DFT results

- TaC (Fm$\bar{3}$m), interstitial rhenium diffusion: RPBE on r2SCAN geometries (remark: not checked against measurements) migration barrier (in all three dimensions) 1.00 eV, solution energy at the highest saddle (against bulk Re) 11.23 eV
- InGaZnO$_4$ (P2/m), vacancy-hydrogen pair (V$_\text{In}$–H$_\text{i}$), cation-ordered model, 6-fold O-coordinated In site, mean neighbour distance 2.19 Å, spin moment 1 μB at charge +1 and 0 μB at charge 0: HISS (remark: one charge is never the lowest (negative U); such barriers missed their lab check, and real ones can be far lower) classical capture barrier from the configuration-coordinate curves (electron capture at charge +1) 0.02 eV, Marcus capture barrier (electron capture at charge +1) 0.02 eV, Marcus capture barrier (hole capture at charge 0) 0.02 eV